Computed values

Task: estimate the PET-OMAD-S (machine-learned potential) result for Sn2GeSeTe2 [P-3m1] ((0001) in-plane biaxial strain of +1.6%).
Answer: cell volume per atom 27.9 Å^3/atom

Task: estimate the DFT-PBE result for ordered VTa0.5Nb0.5O4 [Immm].
Answer: cell length a 6.042 Å, lattice constant b 6.619 Å, cell parameter along the c axis 6.733 Å, ρ 6.214 g/cc, ⟨d_NN⟩ 2.000 Å and minimum first-shell distance around V 1.990 Å

Task: estimate the hybrid DFT (HSE06) result for LiInSn2O6 [Pmm2].
Answer: calculated electronic band gap 2.44 eV

Q: What does MS2 give for NiCo2Te4 [Fd-3m] (remark: doubtful: it includes the strain energy of another functional's geometry)?
A: The formation enthalpy is -0.33 eV per atom.

Q: What does DFT (r2SCAN) give for K2CoO2 [P21/c]?
A: The max. atomic spin moment m_s is 2.420 μ_B.

Task: estimate the DFT (LDA) result for CdSnSe2 [R-3m] (remark: doubtful: it includes the strain energy of another functional's geometry).
Answer: formation enthalpy -0.40 eV per atom

Q: What does r²SCAN+D4 give for CsSe2O6 [Fd-3m]?
A: The formation enthalpy is -0.77 eV per atom.

Q: What does revPBE+D3(BJ) give for MgZnO2 [R-3m] (+2% biaxial strain in the (0001) plane)?
A: The orientationally averaged effective hole mass (harmonic average) is 1.212 m0 and the strain energy is 7.339 meV per atom.